cobalt disilicide (Fm-3m, no. 225), Al on Si's site near Si on Co's site by RPBE (remark: not checked against measurements) => formation energy relative to that of Al on Co's site -0.56 eV